film of PrB6(111) on Ti2O3(0001) by r2SCAN+rVV10 → shortest distance across 2.35 Å
CuPd(110)/CaCO3(10−14) stack by r2SCAN+rVV10 with HSE06 band edges → electron barrier 3.96 eV